## barium stannate (100) (Pm-3m) with an aluminum arsenide (110) (F-43m) overlayer, fit 2
r2SCAN+rVV10 results
work per unit area to separate the interface into two free surfaces: 1.56 J/m^2
shortest film–substrate distance: 1.79 angstrom
interface dipole potential step ΔV: 1.42 eV

## AlInP2(100) (P-4m2) [zincblende (110)] with a TaVO5(100) (Pnma) overlayer
r2SCAN+rVV10 results
work per unit area to separate the interface into two free surfaces: 0.882 J/m^2
shortest film–substrate distance: 1.79 angstrom
interface dipole potential step ΔV: 0.501 eV

## BaTiSi3O9(11-20) (P-6c2) with a titanium trialuminide (101) (I4/mmm) overlayer
r2SCAN+rVV10 results
remark: this method failed a lab check: work of separation
work per unit area to separate the interface into two free surfaces: 1.45 J/m^2

## lanthanum aluminate (110) (Pm-3m) with a potassium fluoride (100) (Fm-3m) overlayer, fit 2
r2SCAN+rVV10 results
work per unit area to separate the interface into two free surfaces: 0.564 J/m^2
shortest film–substrate distance: 2.45 angstrom
interface dipole potential step ΔV: -2.04 eV

## HoRh(110) (Pm-3m) with a pentatungsten trisilicide (110) (I4/mcm) overlayer
r2SCAN+rVV10 results
work per unit area to separate the interface into two free surfaces: 3.52 J/m^2
shortest film–substrate distance: 2.65 angstrom
contact potential difference: 0.990 eV

## Ta3VC4 [Pm-3m]
PBEsol results
rigidity modulus: 229 GPa
E: 559 GPa

## AlGa3N4(010) (Cm) [wurtzite (11-20)] with a vanadium(100) (Im-3m) overlayer
r2SCAN+rVV10 results
remark: this method failed a lab check: work of separation
work per unit area to separate the interface into two free surfaces: 3.26 J/m^2

## R-3m Y2C(0001) on P3121 Se(10-10)
r2SCAN+rVV10 results
remark: this method failed a lab check: work of separation
work per unit area to separate the interface into two free surfaces: 3.36 J/m^2

## P63/mmc Zr(0001) on F-43m InAs(111)A
r2SCAN+rVV10 with HSE06 band edges results
remark: this method failed a lab check: a barrier's change between two metals on one substrate
n-type barrier height: 0.0923 eV
p-type barrier height: 0.198 eV

## bilayer with antimony telluride on top of gallium(II) sulfide
r2SCAN+rVV10 results
binding energy between the layers: 13.4 meV/Å^2
interfacial distance: 3.58 angstrom
potential step due to the interface dipole: 0.00761 eV

## lanthanum monotelluride (100) (Fm-3m) with a MgAg(100) (Pm-3m) overlayer
r2SCAN+rVV10 results
work per unit area to separate the interface into two free surfaces: 1.21 J/m^2
shortest film–substrate distance: 3.36 angstrom
contact potential difference: 1.29 eV

## magnesium scandium sulfide (100) (Fd-3m) grown on barium selenide (100) (Fm-3m)
r2SCAN+rVV10 with HSE06 band edges results
E_v(MgSc2S4) - E_v(BaSe): -1.34 eV
E_c(MgSc2S4) - E_c(BaSe): -1.40 eV